{"formula": "O vacancy with added N near the amorphous Al2O3/amorphous InGaZnO4 interface", "case": "2.4 Å into the a-InGaZnO4 from interface 1", "xc": "r2SCAN meta-GGA", "remark": "one site in one model; the glass itself may hold the carrier; includes a wider rearrangement of the stack; its depth differs with its charge; the same calculation in HSE06 missed its lab check", "defect level (+3/+1) above EV of a-InGaZnO4 [eV]": 0.86}